Crystal, Space group, Case, Functional, Remark, Magnetic moment [μB per atom]
SnNiRe, "P-43m, No. 215", P = 10 GPa, MS0, -, 0.11
Ni5MnP, "P4/mmm, No. 123", -, WC, -, 0.60
IrMn2O4, "P2/m, No. 10", -, v2-sregTM, -, 1.29
MnTiF6, Fm-3m, -0.5% biaxial strain in the (111) plane, PBEsol, -, 0.62
BaOsPtO6, P-31c, -, HSE06, -, 0.22
ReCl4, "Cmmm, No. 65", -, LDA, -, 0.00
Pt2MnSb, "I4/mmm, No. 139", in the unit cell of MnRh2Sb, r2SCAN, -, 1.06
VScNO, "P4/mmm, No. 123", -, r2SCAN+SOC, -, 0.00
MnS2, "Fd-3m, No. 227", in the unit cell of TiS2, LDA (VWN), -, 0.97
FeLa2O4, "I4/mmm, No. 139", -, r2SCAN-L, -, 0.39
MoTaHfS6, "R3, No. 146", -, r2SCAN+rVV10, -, 0.33
Ni12Pt2MoCr, "Cmmm, No. 65", under +4.5% shear between [001] and [010], PBEsol, -, 0.06
Fe2Cu2Sr3O5Se2, "I4/mmm, No. 139", -, r2SCAN+SOC, -, 0.66
HfVO4, I41md, "+1.5% uniaxial strain along [100], other dimensions held", PBEsol, -, 0.17
FeCsSb, "P4/nmm, No. 129", P = 4 GPa, PBEsol, -, 0.00
LiFeHfZrO6, R3, -, HSEsol, -, 0.50
TiMoZrHfO8, "P222, No. 16", -, r2SCAN, -, 0.17
Al3AgTi2, "P6_3/mmc, No. 194", -, WC, -, 0.15
GaFe2C, "P-6m2, No. 187", "-3% biaxial strain in (10-10), no Poisson relaxation", r2SCAN, -, 0.00
PbAl2Mn, "P6_3/mmc, No. 194", -, r2SCAN-L, doubtful, 0.34
TiCu2Al, P4/mmm, -, r2SCAN, -, 0.24
MnHf2, "C2/m, No. 12", in the unit cell of Hf2Mo, r2SCAN, -, 1.04
CuCoLa2Mg, "P4/mmm, No. 123", in the unit cell of MgLa2CoAg, HSE06, -, 0.00
Au5Mo, "P2/m, No. 10", -, HISS, -, 0.00